Formula  System  Theory  Remark  ¹⁷O C_Q [MHz]
amorphous InGaZnO4 of low density (5.24 g/cm³)  O atom (bonded to 2 In and 2 Zn; 3.98 Å from the defect) at an O vacancy (charge 0; the missing O was bonded to 1 In, 2 Ga and 1 Zn; nearest metals Zn at 1.7 Å, Ga at 1.8 Å, Ga at 1.9 Å, In at 2.5 Å and Zn at 3.7 Å)  HSE06 on r2SCAN geometries  such values missed their lab check; a learned potential made the glass  2.75